Computed values

PBEsol predicts that In$_3$ZnMg$_2$Sr$_2$Si$_4$ (Cm, #8) has a bulk modulus B of 48 GPa. PET-OMAD-S (machine-learned potential) gives Tl₄CdHgS₄ (P2/m) a bulk modulus B of 20 GPa. PET-OMat-S (machine-learned potential) predicts that CuNiRh$_4$ (P3m1, #156) has a bulk modulus B of 209 GPa. PET-OMat-S (machine-learned potential) gives Pd$_2$Ge$_3$ (P6$_3$/mmc, #194) a bulk modulus B of 96 GPa. vdW-DF2 gives Cd₃ZnSTeSe₂ (Amm2) a bulk modulus B of 37 GPa. HSE06 predicts that AlCu$_4$Mg$_3$ (I4/mmm, #139) has a bulk modulus B of 78 GPa. r2SCAN gives CaAgGa3 (I-4m2) a bulk modulus B of 66 GPa. PET-OMat-S (machine-learned potential) predicts that FePdO$_2$ (R-3m, #166) has a bulk modulus B of 147 GPa.